Simulation summary

We ran our DFT code (r2SCAN) on GaAs, doped with 10^19.5 cm⁻³ Zn, grown at 500 °C with anion share 0.6 and 10^−1 bar of hydrogen, annealed at 400 °C and found that its log10 of the free hole concentration p in cm⁻³ is 19.50 and its dopant supersaturation is -0.288 eV.
We ran our DFT code (r2SCAN) on 4H-SiC:Al ([Al] = 10^18.8 cm⁻³, growth temperature 1800 °C, anion share 1) and found that its log10 of the free hole concentration p in cm⁻³ is 18.08, its log10 of the number of compensating elementary charges per cm³ is 12.33 and its dopant supersaturation is -1.16 eV.
When 4H-SiC:Al ([Al] = 10^17.9 cm⁻³, growth temperature 1475 °C, anion share 0) is calculated with VASP (PBEsol with hybrid band edges), the log10 of the free hole concentration p in cm⁻³ is 15.81, the log10 of the number of compensating elementary charges per cm³ is 14.36 and the dopant supersaturation is -0.502 eV.
When ZnTe, doped with 10^18.5 cm⁻³ P, grown at 1000 °C with anion share 0.1 is calculated with our DFT code (r2SCAN), the log10 of the free hole concentration p in cm⁻³ is 18.40, the log10 of the number of compensating elementary charges per cm³ is 13.57, the log₁₀ of the solubility C_sol in cm⁻³ is 20.43 and the dopant supersaturation is -1.04 eV.
When CuScO2 grown at 700 °C (anion share 0.6, Cu share 1) with Ca at a doping level of 10^19.3 cm⁻³ is calculated with VASP (PBEsol with hybrid band edges), the log10 of the free hole concentration p in cm⁻³ is 17.53 and the dopant supersaturation is -0.112 eV.
We ran VASP (PBEsol with hybrid band edges) on P-doped ZnTe (10^17.65 cm⁻³) grown at 750 °C with an anion share of 0.5 and found that its log10 of the free hole concentration p in cm⁻³ is 17.56, its acceptor transition level relative to the VBM is 0.0447 eV, its log10 of the number of compensating elementary charges per cm³ is 13.61 and its dopant supersaturation is -0.350 eV.
We ran our DFT code (r2SCAN) on a sample of GaAs with 10^20.7 Zn and 10^18.7 Te dopant atoms per cubic centimeter that was grown at 1000 °C (anion share 0.7, hydrogen pressure 10^−1.5 bar) before annealing at 425 °C and found that its log10 of the free hole concentration p in cm⁻³ is 20.70, its log10 of the number of compensating elementary charges per cm³ is 18.11, its log₁₀ of the solubility C_sol in cm⁻³ is 20.84 and its dopant supersaturation is -0.106 eV.
When GaAs:Mg (35% AlAs, [Mg] = 10^17.55 cm⁻³, growth temperature 600 °C, anion share 0.42) is calculated with VASP (PBEsol with hybrid band edges), the log10 of the free hole concentration p in cm⁻³ is 17.48, the acceptor transition level relative to the VBM is 0.0334 eV, the log10 of the number of compensating elementary charges per cm³ is 15.64 and the dopant supersaturation is 0.0240 eV.
When WS2, doped with 10^20.38 cm⁻³ Nb, grown at 1100 °C with anion share 0.75 is calculated with HSE06 defect energies with mass action, the log10 of the free hole concentration p in cm⁻³ is 20.38 and the dopant supersaturation is -0.169 eV.
When Si, doped with 10^19.6 cm⁻³ Ga, grown at 900 °C is calculated with VASP (PBEsol with hybrid band edges), the log10 of the free hole concentration p in cm⁻³ is 19.60, the acceptor transition level relative to the VBM is 0.0431 eV and the dopant supersaturation is 0.0594 eV.
We ran VASP (PBEsol with hybrid band edges) on S-doped CuI (10^15.1 cm⁻³) grown at 350 °C with an anion share of 0.8 and found that its log10 of the free hole concentration p in cm⁻³ is 19.21, its log10 of the number of compensating elementary charges per cm³ is 18.07, its log₁₀ of the solubility C_sol in cm⁻³ is 18.54 and its dopant supersaturation is -0.225 eV.
When CuI:Se (20% CuBr, [Se] = 10^16.35 cm⁻³, growth temperature 225 °C, anion share 0.74) is calculated with VASP (PBEsol with hybrid band edges), the log10 of the free hole concentration p in cm⁻³ is 18.43, the acceptor transition level relative to the VBM is 0.433 eV, the log10 of the number of compensating elementary charges per cm³ is 17.27, the log₁₀ of the solubility C_sol in cm⁻³ is 17.48 and the dopant supersaturation is -0.0560 eV.